Computed values

When an O vacancy with added 2 H near the interface of amorphous Al2O3 on amorphous InGaZn4O7 (0.2 Å into the amorphous InGaZn4O7 from interface 2) is calculated with HISS (remark: one site in one model; one charge is only metastable; includes a wider rearrangement of the stack; the same calculation in HSE06 missed its lab check), the (+2/+1) charge transition level above the a-InGaZn4O7 VBM is 4.50 eV and the (+2/0) charge transition level above the a-InGaZn4O7 VBM is 3.52 eV.
When a-HfO2/a-InGaZn4O7 interface with a nearby oxygen vacancy (distance to interface 2 = 2.9 Å, in a-InGaZn4O7, nearest neighbors 1 × Ga, 3 × Zn) is calculated with r²SCAN (remark: one site in one model; one charge is only metastable; the glass itself may hold the carrier; a lower structure may be missing; the same calculation in HSE06 missed its lab check), the (+2/0) charge transition level above the a-InGaZn4O7 VBM is 2.06 eV.